Calculated properties

Task: estimate the DFT-PBEsol result for a-Ni54Al36N10 (quenched melt, initial moments set parallel) (remark: a learned potential made the glass).
Answer: mean absolute magnetic moment per atom 0.00 Bohr magnetons and peak magnitude of the atomic magnetic moments 0.11 Bohr magnetons